[DFT-PBEsol] Ag3Sn (I4/mmm), (100) surface, 4.2 Å film: surface formation energy = 0.89 J m-2
[DFT-PBEsol] MgCdAgInS4 (Cm): shear modulus (VRH average) = 16.09 GPa, Young's modulus E in the Hill approximation = 44.16 GPa, maximum phonon frequency at Γ (simulation cell) = 382.8 cm-1, mixing energy relative to Mg2AgInS4 and Cd2AgInS4 in the Cm structure = -0.254 meV per atom, Hill-averaged Poisson ratio = 0.372, polycrystalline P-wave velocity = 4.305 km s⁻¹